Calculated properties

- Pd2Zn3 (No. 164), +3% biaxial strain in the (0001) plane, other dimensions held: DFT (r2SCAN) ⟨dNN⟩ 2.566 angstrom, shortest Zn–neighbor distance in the first coordination shell 2.549 angstrom, largest Zn–ligand distance in the first coordination shell 3.092 angstrom
- K2PbCd2Te4 (No. 12), +2% uniaxial strain along [100], other dimensions held: hybrid DFT (HSE06) ⟨dNN⟩ 3.056 angstrom, shortest Pb–neighbor distance in the first coordination shell 3.274 angstrom, largest Pb–ligand distance in the first coordination shell 3.854 angstrom
- Ni2Se (No. 63), +2% uniaxial strain along [001], other dimensions held: r²SCAN+rVV10 ⟨dNN⟩ 2.289 angstrom, shortest Ni–neighbor distance in the first coordination shell 2.276 angstrom, largest Ni–ligand distance in the first coordination shell 2.538 angstrom
- NbTa4PtAl2 (No. 6), on the lattice of NbMo4PtAl2: DFT (r2SCAN) ⟨dNN⟩ 2.554 angstrom
- Sn2TiTe2Se4 (No. 12), -3% biaxial strain in the (001) plane, other dimensions held: r²SCAN+rVV10 ⟨dNN⟩ 2.638 angstrom, shortest Sn–neighbor distance in the first coordination shell 2.671 angstrom, largest Sn–ligand distance in the first coordination shell 2.876 angstrom
- LaPtInO6 (No. 149), on the lattice of LaPtAlO6: DFT (r2SCAN) ⟨dNN⟩ 1.984 angstrom, mean bond length between the In site and its 6 nearest neighbours 2.087 angstrom
- ScTe (P63/mmc), +2% biaxial strain in the (0001) plane, other dimensions held: DFT (r2SCAN) ⟨dNN⟩ 2.958 angstrom, shortest Sc–neighbor distance in the first coordination shell 2.936 angstrom, largest Sc–ligand distance in the first coordination shell 3.023 angstrom
- CrPt2In (P4/mmm), +2.4% biaxial strain in the (001) plane, other dimensions held: DFT (r2SCAN) ⟨dNN⟩ 2.849 angstrom, shortest Cr–neighbor distance in the first coordination shell 2.849 angstrom, largest Cr–ligand distance in the first coordination shell 2.986 angstrom